Computed values

Within HSE06, SrPdCd [P-6m2] (remark: doubtful) is found to have a mean magnitude of the group velocity on the Fermi surface of 8.347 10⁵ m/s.
cubic HgYAuGa [F-43m] (on the lattice of MgYAuGa) was studied in r2SCAN (remark: doubtful), where its mean magnitude of the group velocity on the Fermi surface equals 9.349 10⁵ m/s.
Within LDA, cubic CaAg₂Sn [Fm-3m] (remark: doubtful) is found to have a mean magnitude of the group velocity on the Fermi surface of 9.223 10⁵ m/s.
hexagonal Ca₃Zn [P-6m2] was studied in BEEF-vdW (remark: doubtful), where its mean magnitude of the group velocity on the Fermi surface equals 2.539 10⁵ m/s.
trigonal InSnSb [P3m1] (on the lattice of AuSnSb) was studied in SCAN+rVV10 (remark: doubtful), where its mean magnitude of the group velocity on the Fermi surface equals 9.950 10⁵ m/s.
Within vdW-DF-C09, cubic RuPtGa₂ [Fm-3m] (remark: doubtful) is found to have a mean magnitude of the group velocity on the Fermi surface of 4.283 10⁵ m/s.
hexagonal InSn [P6₃/mmc] was studied in r2SCAN (remark: doubtful), where its mean magnitude of the group velocity on the Fermi surface equals 10.66 10⁵ m/s.
Within HSE06, tetragonal SrGa₂Bi [P4/mmm] (remark: doubtful) is found to have a mean magnitude of the group velocity on the Fermi surface of 6.211 10⁵ m/s.